DFT results

Formula, Case, Functional, Remark, log10 of the uptake rate ratio of Cu(111) to SiOCH at 150 °C, log10 of the uptake rate ratio of Cu(111) to SiOCH at 250 °C, log10 of the uptake rate ratio of Cu(111) to SiOCH at 350 °C
"clean Cu(111) vs. methylated amorphous SiO2 as a proxy for SiOCH, with Si-CH3 and OH densities of 2.8 and 1.4 nm⁻²", "initial uptake of (diisopropylamino)silane after the inhibitor aniline (100 Pa; a full layer wherever it stays), gas-phase precursor at a pressure of 10 Pa", transition-state theory on r²SCAN+rVV10 (no better than guessing on published processes), "this method missed its lab check on sticking probabilities; first steps on ideal surfaces, not a film's selectivity; one patch of a glass that a learned potential made; the slab may have a lower form; this approach missed its lab check on selectivity; uptake on Cu(111) is rough; uptake on SiOCH is rough", -39.3, -31.5, 4.6